## clean TiN(100) versus amorphous SiO2 with a surface OH density of 4.1 per nm², initial uptake of MoOF4 after the inhibitor (dimethylamino)trimethylsilane (100 Pa; a full layer wherever it stays), precursor partial pressure 10 Pa
transition-state theory on optB88-vdW//r2SCAN+rVV10 (no better than guessing on published processes) results
remark: r2SCAN+rVV10 missed its lab check on sticking probabilities; first steps on ideal surfaces, not a film's selectivity; one patch of a glass that a learned potential made; the slab has a lower form; this approach missed its lab check on selectivity
log₁₀ of the uptake-rate ratio of TiN(100) to SiO2 at 250 °C: 11.5